Simulation summary

crystal & symmetry & system & functional & result \\
\hline
hexagonal close-packed yttrium & - & +1.5% strain along [11-20], no Poisson relaxation & MEAM (force field) & lowest Γ-point phonon frequency excluding acoustic modes (imaginary reported as negative) 96.80 cm^-1 \\
ZrWC & P3m1 & - & r²SCAN & density of states within about 0.2 eV of the Fermi energy 0.326 states/eV per atom; mean Fermi velocity ⟨vF⟩ 2.229 10⁵ m/s; modulus of rigidity (Hill average) 104.4 GPa; Hill-averaged Young's modulus 272.3 GPa; single-crystal elastic constant C11 399.7 GPa; single-crystal elastic constant C12 153.2 GPa \\